DFT results

We ran r2SCAN+rVV10 shifted to the HSE06 gap on orthorhombic Pb3O2I2 (space group No. 62) and found that its a-axis refractive index at 589 nm is 2.63, its refractive index n_b at 589 nm is 2.58 and its refractive index n in the crystallographic c direction at λ = 589 nm is 2.58.